Computed values

At the r2SCAN level, Gd$_2$Mo$_3$O$_{12}$ [P$\bar{4}$2$_1$m, No. 113] shows an occupation n_2p per O atom of 4.7 and a centroid of the occupied O 2p PDOS (E$_{VBM}$ = 0) of -1.80 eV. At the r2SCAN+U level, ordered Rb$_{0.5}$K$_{1.5}$MnF$_6$ [P$\bar{4}$m2, No. 115] shows a V/N of 15.4 Å3/atom. According to r2SCAN, YMg2S3 [P-3m1] has a V/N of 18.9 Å3/atom. At the HSE06 level, In$_2$O$_3$ [R3m, No. 160] shows a calculated E$_g$ of 2.03 eV. Experimentally, In2O3 (Ia-3) has an optical gap of 3.75 eV (direct, undoped). At the r2SCAN level, Ni$_2$Pt$_6$Zn [P4$_2$/mnm, No. 136] shows a principal EFG component V$_{zz}$ at the Ni site of 5.02 ×10²¹ V/m², a Ni-site field-gradient asymmetry parameter of 0.53, an abs(C$_Q$) for Ni of 19.7 MHz, a highest nuclear quadrupole resonance frequency of nickel of 10.3 MHz, a principal EFG component V$_{zz}$ at the Zn site of -2.33 ×10²¹ V/m² and a Zn-site field-gradient asymmetry parameter of 0.30. According to r2SCAN+U+rVV10, SrCa$_2$VCl$_8$ [P2/m, No. 10] has an electron mass 13° off the c-axis of 5.4 m₀ and an electron effective mass at 13° from the normal to the bc plane of 34 m₀. According to r2SCAN+rVV10 shifted to the HSE06 gap, C$_{16}$H$_{15}$NO$_3$S$_2$ [P$\bar{1}$, No. 2] has a photon energy at which the direct absorption coefficient reaches 1 μm⁻¹ of 3.36 eV, a calculated onset–gap separation (E$_{onset}$ − E$_{gap}$) of 0.02 eV, a photon energy at which the direct absorption coefficient reaches 10 μm⁻¹ of 3.43 eV, an α$_{dir}$(589 nm) of 0.00 per μm and a maximum theoretical PV efficiency for a 0.5-micrometer-thick absorber (direct absorption only) of 1.9 %. At the r2SCAN+rVV10 level, C$_{10}$H$_{10}$Cl$_6$N$_2$Os [Ibam, No. 72] shows a minimum N–H interatomic distance of 1.03 Å, a minimum H–C interatomic distance of 1.08 Å, a C–C nearest-neighbor distance of 1.38 Å and a minimum Os–Cl interatomic distance of 2.31 Å. According to r2SCAN+rVV10 shifted to the HSE06 gap, HgGeI$_2$ [R3m, No. 160] has a calculated onset–gap separation (E$_{onset}$ − E$_{gap}$) of 0.23 eV, a photon energy at which the direct absorption coefficient reaches 10 μm⁻¹ of 2.85 eV, an α$_{dir}$(589 nm) of 0.00 per μm and a maximum theoretical PV efficiency for a 0.5-micrometer-thick absorber (direct absorption only) of 12.1 %. At the r2SCAN with spin–orbit coupling level, NaSrYCl$_6$ [P$\bar{3}$1c, No. 163] shows a magnitude of the valence-band spin splitting of 0.00 meV, a valence-band spin-splitting constant of 0.00 eV Å, a CB spin splitting of 0.00 meV and a conduction-band spin-splitting constant α of 0.00 eV Å. At the r2SCAN+rVV10 level, SnN2F4 [P-1] shows a band gap pressure coefficient of -89.1 meV/GPa, a calculated V(dE_g/dV) of 1.05 eV, a calculated derivative of the smallest direct gap with respect to ln V of 1.03 eV and a bulk modulus −V(∂P/∂V) of 11.8 GPa. At the HSE06 level, ordered VBr$_{1.5}$Cl$_{1.5}$ [P1, No. 1] shows a calculated minimum vertical gap between the valence and conduction bands of 2.79 eV. According to r2SCAN+U, KGdNiO$_3$ [Cmcm, No. 63] has a minimum Ni–O interatomic distance of 1.91 Å, a minimum Gd–O interatomic distance of 2.30 Å and a minimum K–O interatomic distance of 2.84 Å. According to r2SCAN, Al$_2$VO$_4$(OH)$_3$ [C2/m, No. 12] has an E$_g$ (r2SCAN, no SOC) of 3.95 eV. According to r2SCAN, Sr4CaSi3 [I4/mcm] has a Si–Si nearest-neighbor distance of 2.48 Å, a minimum Sr–Si interatomic distance of 3.21 Å and a minimum Ca–Si interatomic distance of 3.22 Å. At the r2SCAN level, LaCrAs$_2$ [R$\bar{3}$m, No. 166] shows a principal EFG component V$_{zz}$ at the La site of 2.78 ×10²¹ V/m², a La-site field-gradient asymmetry parameter of 0.00, an abs(C$_Q$) for La of 13.9 MHz, a highest nuclear quadrupole resonance frequency of lanthanum of 2.97 MHz, a principal EFG component V$_{zz}$ at the Cr site of 1.18 ×10²¹ V/m² and a Cr-site field-gradient asymmetry parameter of 0.00. At the r2SCAN+U shifted to the HSE06 gap level, BaSrMnWO₆ [F-43m, no. 216] shows a long-wavelength index of refraction of 2.11, a high-frequency dielectric constant of 4.47, a refractive index at a wavelength of 589 nm of 2.18, an Abbe's number of 22, a photon energy at which the direct absorption coefficient reaches 1 μm⁻¹ of 3.22 eV and a calculated onset–gap separation (E$_{onset}$ − E$_{gap}$) of 0.19 eV. At the r2SCAN+U level, Ba$_2$CuPtO$_6$ [P$\bar{3}$m1, No. 164] shows a Ba-5d N(E$_F$) per eV per Ba atom of 0.050, a Cu-3d N(E$_F$) per eV per Cu atom of 0.18, a Pt-5d N(E$_F$) per eV per Pt atom of 1.33 and an O-2p N(E$_F$) per eV per O atom of 0.45. According to r2SCAN, SrMg2Cd4 [I4/mmm] has a Sr-4d N(E$_F$) per eV per Sr atom of 0.42 and a Cd-4d N(E$_F$) per eV per Cd atom of 0.004. According to r2SCAN+U, MnTiSb$_2$O$_8$ [Cmmm, No. 65] has a paramagnetic Curie temperature θ$_p$ of -35 K. At the r2SCAN+rVV10 level, C$_{10}$H$_{10}$ClNO$_3$ [P2$_1$, No. 4] shows a shear modulus μ of 5.4 GPa, a Young's modulus of 14.5 GPa, a negative ratio of transverse to axial strain of 0.34, a D$_{calc}$ of 1.62 g cm⁻³, a bulk modulus −V(∂P/∂V) of 13.6 GPa and an A^U of 1.9. According to r2SCAN, Zr$_3$Ru$_2$IrGa$_3$ [P$\bar{6}$2m, No. 189] has an absorption cross section per particle volume (C$_{abs}$/V) for a small sphere immersed in water, 400 to 700 nm of 9.8 μm²/μm³ and an absorption cross section per particle volume (C$_{abs}$/V) for a small sphere immersed in water, 700 to 1350 nm of 6.2 μm²/μm³. At the r2SCAN level, CuBeGaSe$_3$ [Cm, No. 8] shows a principal EFG component V$_{zz}$ at the Cu site of 2.24 ×10²¹ V/m², a Cu-site field-gradient asymmetry parameter of 0.09, an abs(C$_Q$) for Cu of 11.9 MHz, a highest nuclear quadrupole resonance frequency of copper of 5.96 MHz, a principal EFG component V$_{zz}$ at the Be site of -0.136 ×10²¹ V/m² and a Be-site field-gradient asymmetry parameter of 0.96. At the r2SCAN+rVV10 level, Ca3TeSe2 [Immm] shows a C11 of 92.2 GPa, a C12 of 17.4 GPa, a C13 of 38.0 GPa, a C22 of 110 GPa, a C23 of 17.2 GPa and a C33 of 91.8 GPa.